Simulation summary

Formula, Space group, Case, Method, Result
orthorhombic MnFe₃Co₄Ni₈, "Pmm2, no. 25", -, PBEsol, N(E) within ~0.4 eV of E_F 0.963 states/eV per atom; DOS spin polarization near E_F -23.73 %; modulus of rigidity (Hill average) 109.5 GPa; aggregate Young's modulus Y (VRH) 280.7 GPa; maximum site-projected spin moment 3.066 μ_B; Poisson's ratio from the Hill-averaged bulk and shear moduli 0.282
PdNiTe, Pnma, "(010) surface, 7.5 Å film", LDA, WF 4.76 eV
PdSe2, Pa-3, "Sn substituting for Pd, 1 in 8", r2SCAN, ΔE_sub 0.74 eV
Ta6W5Ru, Immm, "neutral Ru-on-W antisite (site 3 of 3), 24-atom cell, from the pure elements", PET-OMat-S (machine-learned potential), E_form -0.89 eV
La2IrNi4Sb3, P-4m2, -, PBEsol, formation energy per atom -0.58 eV per atom
tetragonal Y₃Te₂Se(001), "I4/mmm, no. 139", film thickness 9.1 Å, r2SCAN+SOC, calculated E_gap 0.00 eV
tetragonal La₄In₂O, "I4/mmm, no. 139", "V_O× center, relative to the pure elements, supercell of 35 atoms", r2SCAN, E_form 6.32 eV
NiAu2, -, "(001) film, about 13 Å thick", BEEF-vdW, WF 5.10 eV